First-principles data

| crystal | space group | case | method | remark | result |
|---|---|---|---|---|---|
| Pd4Cu3Ga2 | P-3m1 | (10-10) surface, 14.5 Å film | DFT-LDA | doubtful: it includes the strain energy of another functional's geometry | surface energy 2.1 J/m2 |
| half-Heusler AsHfRh | - | - | r2SCAN+SOC | - | mean electron effective mass 0.23 m_e |
| Pt7Cu5 | C2/m | (010) surface, 12.1 Å film | GGA-PBEsol | - | work function 5.1 eV |
| cubic FeGa₄Mn₄Ni₄Ru₃ | P4̄3m, No. 215 | - | GGA-PBEsol | - | formation energy -0.2 eV/atom |
| TiNbSi4 | F222 | - | PET-MAD-S 1.6 (machine-learned potential) | - | volume 14 Å³/atom |
| orthorhombic Ag₅Al | Pmmn, No. 59 | - | r²SCAN | - | lattice constant a 4.129 Å; lattice constant b 8.619 Å; lattice constant c 5.693 Å |
| Nb4CuGaC2 | P-6m2 | (11-20) surface, 7.8 Å film | GGA-PBEsol | - | work function 3.7 eV |
| L10 NiFe | P4/mmm | Mn substituting for Fe, 1 in 16 | r²SCAN | - | density of states within about 0.4 eV of the Fermi level 0.619 states/eV per atom; spin polarisation near the Fermi level -57.48 %; net spin moment of the cell 57.52 μB; largest spin moment on one atom 3.491 μB |
| tetragonal CrMo₄ | I4/m, No. 87 | - | GGA-PBEsol | - | lowest optical phonon at the zone centre (negative if imaginary) 170.0 cm⁻¹ |
| triclinic BaI₄ (100) | P1̄, No. 2 | 11.5 Å film | GGA-PBEsol | - | theoretical band gap 1.5 eV |
| orthorhombic RhW (100) | Pmma, No. 51 | 11.0 Å film | GGA-PBEsol | - | density of states within about 0.2 eV of the Fermi level 0.792 states/eV per atom |
| TiNbGe | P-62m | (10-10) surface, 11.9 Å film | WC | doubtful: it includes the strain energy of another functional's geometry | surface energy 2.5 J/m2 |